DFT results

ordered GaSe$_{0.5}$S$_{0.5}$, neutral vacancy on the Ga sublattice (next to 1 Ga, 2 S and 1 Se) in a sheet, supercell size: 32 atoms
functional: HSE06
calculated widest gap near the Fermi level: 2.359 eV
net spin moment of the cell: 1 μB
largest spin moment on one atom: 0.159 μB

K2YSbSe4 (space group P2/m), N substituting for Se (next to 1 Sb and 2 Y), 1 in 16
functional: HSE06
remark: doubtful: the cells may differ in a second way, such as a distortion that only some of them made, so their differences needn't come from the stated change
calculated widest gap near the Fermi level: 2.072 eV

Cs2CaSe2 (space group C2/c), neutral O interstitial, 30-atom cell
functional: HSE06
calculated widest gap near the Fermi level: 3.201 eV
calculated gap between filled and empty levels: 3.201 eV

lithium thallium zinc selenide (LiTlZnSe$_2$) (space group P3m1)
functional: r2SCAN
calculated widest gap near the Fermi level: 1.171 eV
calculated gap between filled and empty levels: 1.171 eV